First-principles data

| Compound | Symmetry | System | Functional | B_0 [GPa] |
|---|---|---|---|---|
| rhombohedral RaNiCl₆ | R3̄m, No. 166 | in the RaPdCl₆ lattice | r2SCAN | 19 |